First-principles data

Within r2SCAN, CaFe4Al6Si2 in Immm, orthorhombic is found to have a largest atomic magnetic moment of 1.94 μ_B, a magnetisation μ_0M of 0.00 T, a magnitude of the spin polarization at the Fermi level of 0.00 % and an energy by which FM order is favored over the best competing order of -14 meV per magnetic atom.